Calculated properties

low-density amorphous structure of InGaZnO₄ at 5.53 grams per cubic centimetre, O atom (bonded to 2 In, 1 Ga and 1 Zn; to 2 In and 1 Ga without the defect; 3.41 Å from the defect) at interstitial H (charge -1; as a hydroxyl; nearest metals Ga at 2.4 Å, In at 2.8 Å, In at 2.8 Å, Ga at 2.9 Å and Zn at 2.9 Å) by LAK on r2SCAN geometries (remark: such values missed their lab check; a learned potential made the glass; it may ionize in a larger cell; metals trap two of the electrons, and in HSE06 such forms are almost never as stable as charge +1; includes a lasting rearrangement of the glass) → ¹⁷O quadrupole coupling C_Q (eQV_zz/h) 3.62 MHz